First-principles data

glassy Al2O3-Ta2O5-ZrO2 (14.8 mol% ZrO2 and 13 mol% Ta2O5, balance Al2O3) was studied in r2SCAN+rVV10 (remark: a learned potential made the glass; this method failed its lab check; its conductivities tend to be low), where its Allen–Feldman thermal conductivity κAF at 300 K equals 1.16 W/(m K) and its α(300 K) equals 0.472 mm²/s. glassy CaO-doped SiO2 (21 mol% CaO) was studied in r2SCAN+rVV10 (remark: a learned potential made the glass; this method failed its lab check; its conductivities tend to be low), where its Allen–Feldman thermal conductivity κAF at 300 K equals 0.850 W/(m K) and its α(300 K) equals 0.477 mm²/s. Within r2SCAN+rVV10, glassy Hf0.82Zr0.1La0.08O0.94N0.68 (remark: a learned potential made the glass; this method failed its lab check; its conductivities tend to be low) is found to have an Allen–Feldman thermal conductivity κAF at 300 K of 0.790 W/(m K) and an α(300 K) of 0.328 mm²/s. Within r2SCAN+rVV10, glassy S50Sb31Se12Ge7 (remark: a learned potential made the glass; this method failed its lab check; its conductivities tend to be low) is found to have an Allen–Feldman thermal conductivity κAF at 300 K of 0.174 W/(m K) and an α(300 K) of 0.129 mm²/s. glassy Sn0.71Ga0.21In0.08O1.855 was studied in r2SCAN+rVV10 (remark: a learned potential made the glass; this method failed its lab check; its conductivities tend to be low), where its Allen–Feldman thermal conductivity κAF at 300 K equals 0.841 W/(m K) and its α(300 K) equals 0.338 mm²/s. glassy Se62S27P11 was studied in r2SCAN+rVV10 (remark: a learned potential made the glass; this method failed its lab check; its conductivities tend to be low), where its Allen–Feldman thermal conductivity κAF at 300 K equals 0.126 W/(m K) and its α(300 K) equals 0.0989 mm²/s. amorphous Sb50Ga12Te38 was studied in r2SCAN+rVV10 (remark: a learned potential made the glass; this method failed its lab check; its conductivities tend to be low), where its Allen–Feldman thermal conductivity κAF at 300 K equals 0.152 W/(m K) and its α(300 K) equals 0.125 mm²/s. Within r2SCAN+rVV10, amorphous As21Si15Te64 (remark: a learned potential made the glass; this method failed its lab check; its conductivities tend to be low) is found to have an Allen–Feldman thermal conductivity κAF at 300 K of 0.114 W/(m K) and an α(300 K) of 0.0998 mm²/s. amorphous Si66Ba18Al16 oxynitride with 59% N was studied in r2SCAN+rVV10 (remark: a learned potential made the glass; this method failed its lab check; its conductivities tend to be low), where its Allen–Feldman thermal conductivity κAF at 300 K equals 0.833 W/(m K) and its α(300 K) equals 0.439 mm²/s. glassy Si46S40Te14 was studied in r2SCAN+rVV10 (remark: a learned potential made the glass; this method failed its lab check; its conductivities tend to be low), where its Allen–Feldman thermal conductivity κAF at 300 K equals 0.212 W/(m K) and its α(300 K) equals 0.175 mm²/s. glassy Ta2O5-SiO2-Al2O3-TiO2 (molar ratio 38.1:28.4:11.2:22.4) was studied in r2SCAN+rVV10 (remark: a learned potential made the glass; this method failed its lab check; its conductivities tend to be low), where its Allen–Feldman thermal conductivity κAF at 300 K equals 0.704 W/(m K) and its α(300 K) equals 0.328 mm²/s. amorphous Ti53Ga30Si17 oxide was studied in r2SCAN+rVV10 (remark: a learned potential made the glass; this method failed its lab check; its conductivities tend to be low), where its Allen–Feldman thermal conductivity κAF at 300 K equals 0.944 W/(m K) and its α(300 K) equals 0.395 mm²/s. Within r2SCAN+rVV10, glassy Si0.38B0.37H0.25 (2.259 g/cm3) (remark: a learned potential made the glass; this method failed its lab check; its conductivities tend to be low) is found to have an Allen–Feldman thermal conductivity κAF at 300 K of 0.597 W/(m K) and an α(300 K) of 0.294 mm²/s. glassy Se50Sb36As14 was studied in r2SCAN+rVV10 (remark: a learned potential made the glass; this method failed its lab check; its conductivities tend to be low), where its Allen–Feldman thermal conductivity κAF at 300 K equals 0.164 W/(m K) and its α(300 K) equals 0.124 mm²/s. Within r2SCAN+rVV10, glassy Ge50Se38Te12 (remark: a learned potential made the glass; this method failed its lab check; its conductivities tend to be low) is found to have an Allen–Feldman thermal conductivity κAF at 300 K of 0.198 W/(m K) and an α(300 K) of 0.136 mm²/s. Within r2SCAN+rVV10, glassy Bi2O3-PbO-Ta2O5 (molar ratio 39.8:49.6:10.5) (remark: a learned potential made the glass; this method failed its lab check; its conductivities tend to be low) is found to have an Allen–Feldman thermal conductivity κAF at 300 K of 0.413 W/(m K) and an α(300 K) of 0.220 mm²/s. Within r2SCAN+rVV10, amorphous Hf64Al36 oxynitride with 47% N (remark: a learned potential made the glass; this method failed its lab check; its conductivities tend to be low) is found to have an Allen–Feldman thermal conductivity κAF at 300 K of 0.772 W/(m K) and an α(300 K) of 0.316 mm²/s. amorphous Sb30Se41S29 was studied in r2SCAN+rVV10 (remark: a learned potential made the glass; this method failed its lab check; its conductivities tend to be low), where its Allen–Feldman thermal conductivity κAF at 300 K equals 0.157 W/(m K) and its α(300 K) equals 0.115 mm²/s. glassy ZnO-SiO2-WO3 (molar ratio 58:30:12) was studied in r2SCAN+rVV10 (remark: a learned potential made the glass; this method failed its lab check; its conductivities tend to be low), where its Allen–Feldman thermal conductivity κAF at 300 K equals 0.594 W/(m K) and its α(300 K) equals 0.265 mm²/s. Within r2SCAN+rVV10, glassy Se51Ge33Te16 (remark: a learned potential made the glass; this method failed its lab check; its conductivities tend to be low) is found to have an Allen–Feldman thermal conductivity κAF at 300 K of 0.146 W/(m K) and an α(300 K) of 0.116 mm²/s. amorphous Al49Zr20K17B14 oxide was studied in r2SCAN+rVV10 (remark: a learned potential made the glass; this method failed its lab check; its conductivities tend to be low), where its Allen–Feldman thermal conductivity κAF at 300 K equals 0.792 W/(m K) and its α(300 K) equals 0.381 mm²/s. glassy Te46Se29Ge15As10 was studied in r2SCAN+rVV10 (remark: a learned potential made the glass; this method failed its lab check; its conductivities tend to be low), where its Allen–Feldman thermal conductivity κAF at 300 K equals 0.125 W/(m K) and its α(300 K) equals 0.104 mm²/s. Within r2SCAN+rVV10, glassy Se55As28Ge17 (remark: a learned potential made the glass; this method failed its lab check; its conductivities tend to be low) is found to have an Allen–Feldman thermal conductivity κAF at 300 K of 0.144 W/(m K) and an α(300 K) of 0.108 mm²/s. glassy In0.64Sn0.36O1.68 was studied in r2SCAN+rVV10 (remark: a learned potential made the glass; this method failed its lab check; its conductivities tend to be low), where its Allen–Feldman thermal conductivity κAF at 300 K equals 0.791 W/(m K) and its α(300 K) equals 0.323 mm²/s.